an N vacancy near the interface of SiO2 on the polar faces of GaN (5.9 Å into the GaN from interface 2, the N face, (000-1), of GaN against SiO2, at a site bonded to 4 Ga) was studied in TASK (remark: one site in one model; the same calculation in HSE06 missed its lab check), where its thermodynamic charge transition level ε(+1/0) referenced to the GaN valence band maximum equals 2.48 eV and its thermodynamic charge transition level ε(0/-1) referenced to the GaN valence band maximum equals 2.54 eV.

V_Ga near the interface of pseudomorphic Al<sub>0.25</sub>Ga<sub>0.75</sub>N on GaN(0001) (4.2 Å deep on the Al<sub>0.25</sub>Ga<sub>0.75</sub>N side of interface 1 with Ga-polar (0001) GaN, 4 N neighbours) was studied in HISS (remark: one site in one model; a metastable level in HSE06; a broken-symmetry spin state; the same calculation in HSE06 missed its lab check), where its thermodynamic charge transition level ε(+1/0) referenced to the GaN valence band maximum equals 1.43 eV.